At the transition-state theory on rev-vdW-DF2//r2SCAN+rVV10 level, HCOOH adsorbed on methylated amorphous SiO2 (a model of SiOCH), with 2.8 Si-CH3 and 1.4 OH per nm² (1.45 nm² cell) (remark: not checked against measurements; one patch of a glass that a learned potential made; the slab may have a lower form) shows a Arrhenius activation energy of molecular desorption (250 °C) of 0.62 eV, a log10 of the rate constant of molecular desorption in s⁻¹ (150 °C) of 9.2, a log10 of the rate constant of molecular desorption in s⁻¹ (250 °C) of 10.6, a log10 of the rate constant of molecular desorption in s⁻¹ (350 °C) of 11.6 and a log10 of the rate constant of molecular desorption in s⁻¹ (450 °C) of 12.2.

According to transition-state theory on HSE06-D3(BJ)//r2SCAN+rVV10, Mo(CO)6 adsorbed on a full inhibitor layer of 1,2,4-triazole (bound by triazole + NH2* → C2H2N3* + NH3; 3.4 per nm²), less one molecule per cell, on a-Si3N4 surface bearing 4.3 NH2 groups and 4.3 NH groups per nm² (1.16 nm² cell) (remark: not checked against measurements; one patch of a glass that a learned potential made; the slab has a lower form; with estimated vibrations) has a Arrhenius activation energy of molecular desorption (250 °C) of 0.67 eV, a log10 of the rate constant of molecular desorption in s⁻¹ (150 °C) of 8.5, a log10 of the rate constant of molecular desorption in s⁻¹ (250 °C) of 10.0 and a log10 of the rate constant of molecular desorption in s⁻¹ (350 °C) of 11.0.

At the transition-state theory on r2SCAN+rVV10 level, HfI4 adsorbed on a full inhibitor layer of butanal (bound by butanal → C4H7O* + ½ H2; 4.0 per nm²), less one molecule per cell, on clean W(110) surface (1.48 nm² cell) (remark: not checked against measurements; with estimated vibrations) shows a Arrhenius activation energy of molecular desorption (250 °C) of 1.87 eV, a log10 of the prefactor of molecular desorption in s⁻¹ (250 °C) of 18.8, a log10 of the rate constant of molecular desorption in s⁻¹ (150 °C) of -3.5, a log10 of the rate constant of molecular desorption in s⁻¹ (250 °C) of 0.7 and a log10 of the rate constant of molecular desorption in s⁻¹ (350 °C) of 3.6.

According to transition-state theory on r2SCAN+rVV10, H2 adsorbed on O-Ru(CO)3(tmm·H)* on amorphous Al2O3 (7.2 OH nm⁻²) formed by chemisorption of Ru(tmm)(CO)3 at a surface O-H site (1.11 nm² cell) (remark: not checked against measurements; one patch of a glass that a learned potential made; the precursor's own reaction is doubtful; the slab has a lower form) has a Arrhenius activation energy of molecular desorption (250 °C) of 0.02 eV, a log10 of the prefactor of molecular desorption in s⁻¹ (250 °C) of 13.1, a log10 of the rate constant of molecular desorption in s⁻¹ (150 °C) of 12.8, a log10 of the rate constant of molecular desorption in s⁻¹ (250 °C) of 12.8, a log10 of the rate constant of molecular desorption in s⁻¹ (350 °C) of 12.9 and a log10 of the rate constant of molecular desorption in s⁻¹ (450 °C) of 12.9.

At the transition-state theory on rev-vdW-DF2//r2SCAN+rVV10 level, MoO2Br2 adsorbed on bare Mo(110) (1.12 nm² cell) (remark: this method missed its lab check on desorption; the adsorbed molecule has a nearly broken bond) shows a Arrhenius activation energy of molecular desorption (250 °C) of 5.01 eV, a log10 of the rate constant of molecular desorption in s⁻¹ (150 °C) of -41.4, a log10 of the rate constant of molecular desorption in s⁻¹ (250 °C) of -30.0, a log10 of the rate constant of molecular desorption in s⁻¹ (350 °C) of -22.3 and a log10 of the rate constant of molecular desorption in s⁻¹ (450 °C) of -16.7.

According to transition-state theory on optB88-vdW//r2SCAN+rVV10, tetrakis(tert-butoxo)hafnium adsorbed on a full inhibitor layer of butanal (bound by butanal → C4H7O* + ½ H2; 3.8 per nm²), less one molecule per cell, on clean Ru(0001) surface (1.57 nm² cell) (remark: not checked against measurements; the inhibitors move aside, over an unknown barrier; with estimated vibrations) has a Arrhenius activation energy of molecular desorption (250 °C) of 1.45 eV, a log10 of the rate constant of molecular desorption in s⁻¹ (150 °C) of 3.5, a log10 of the rate constant of molecular desorption in s⁻¹ (250 °C) of 6.8 and a log10 of the rate constant of molecular desorption in s⁻¹ (350 °C) of 9.1.